zinc-blende gallium arsenide, Be-vacancy pair (Be_Ga–Vac_As), charge 0, atom: Be with 3 As at 2.21 Å, part of the defect by HSE06 ΔSCF on r2SCAN geometries (remark: such values missed their lab check, which had only other elements; one k-point can split like atoms by about 0.3 eV) -> core-level Be 1s binding-energy shift (relative to Be on Ga's site at charge -1) 0.78 eV